compound & symmetry & functional & remark & TiNb₂Ge₂–TaNb₂Ge₂ mixing energy (P4/mbm endmembers as reference) [meV per atom] \\
\hline
TaTiNb4Ge4 & P4/m & LDA (VWN) & doubtful: it includes the strain energy of another functional's geometry & -3.126 \\